{"compound": "polar orthorhombic (Pca21) HfO2 with Si on 6.25% of the cation sites", "system": "(001) film, -1% biaxial strain, one Hf30Si2O64 SQS, lowest-barrier unconstrained switching path found, 32 f.u.", "method": "PBEsol", "remark": "not checked against measurements; the path passes a structure below both polar states", "switching barrier [meV per formula unit]": 15.8}
{"compound": "InN (10-10) surface, otherwise clean", "system": "reaction Mg(C5H5)2(g) + NH2* → NH(MgC5H5)* + C5H6(g) (exchange with a surface group; the two bonds swap partners) at a surface In atom, neighbouring N site occupied by H, cell area 1.61 nm²", "method": "transition-state theory on rev-vdW-DF2//r2SCAN+rVV10", "remark": "not checked against measurements; a higher saddle may lie on the way; a lower path may exist; the saddle covers only a later part of the step; the surface rearranged as it relaxed", "log10 of the rate constant of crossing the barrier in s⁻¹ (from the start of the path, 400 °C)": -2.4, "log10 of the rate constant of crossing the barrier in s⁻¹ (from the start of the path, 550 °C)": 0.5, "log10 of the rate constant of crossing the barrier in s⁻¹ (from the start of the path, 700 °C)": 2.5}
{"compound": "polar orthorhombic (Pca21) ZrO2", "system": "(001) film at -3% biaxial strain, single domain, axis 1 the long one and 3 along the polarization as counted from fluorite", "method": "r2SCAN+rVV10", "remark": "not checked against measurements", "elastic constant C44 [GPa]": 93, "elastic constant C55 [GPa]": 108, "elastic constant C66 [GPa]": 157}
{"compound": "low-density a-InGaZnO4 model with ρ = 4.75 g·cm⁻³", "system": "O atom (bonded to 1 In, 1 Ga and 2 Zn; 3.30 Å from the defect) at an O vacancy (charge +2; the missing O was bonded to 1 In and 2 Ga; nearest metals In at 2.5 Å, Ga at 2.6 Å, Ga at 2.8 Å, Zn at 3.3 Å and Zn at 3.3 Å)", "method": "HSE06 on r2SCAN geometries", "remark": "such values missed their lab check; a learned potential made the glass; the sign means little, as η is near 1", "quadrupole coupling C_Q of ¹⁷O [MHz]": -2.54}